tetragonal LuNb2Al4 (space group I4/mmm, No. 139), +3% biaxial strain in the (001) plane | DFT-HSE06 | atomic volume 19.0 Å³/atom
monoclinic Al2Se5 (space group C2/m, No. 12) | r2SCAN+D3(BJ) | lattice parameter a 12.76 Å | b lattice parameter 3.774 Å | c-axis lattice parameter 9.012 Å | mass density 4.274 g/cm3 | mean nearest-neighbour (NN) spacing 2.411 Å | lattice angle β of the conventional cell 126.5 degrees
tetragonal Au2NiSn (space group P4/mmm, No. 123) | WC | density of states within about 0.2 eV of the Fermi energy 0.605 states/eV per atom
CrZn3 (space group I4/mmm), spins ferromagnetic | DFT-PBEsol | magnetization M 0.65 μB/atom
orthorhombic ScHfAu4Si2 (space group Amm2, No. 38), -1.6% biaxial strain in the (001) plane | DFT-r2SCAN | atomic volume 17.2 Å³/atom
tetragonal FrRb2TaTe4 (space group I-42m, No. 121), I222 order | DFT-r2SCAN | atomic volume 46.4 Å³/atom
monoclinic AuCl3 (space group P21/c, No. 14), +2.25% biaxial strain in the (001) plane | revPBE0 | calculated bandgap 3.12 eV
orthorhombic Ca2CoCuO4 (space group Immm, No. 71), Immm order with 100% unlike pairs | DFT-r2SCAN | mass density 4.505 g/cm3 | mean nearest-neighbour (NN) spacing 1.997 Å | lattice parameter a 6.295 Å | b lattice parameter 6.791 Å | c-axis lattice parameter 9.195 Å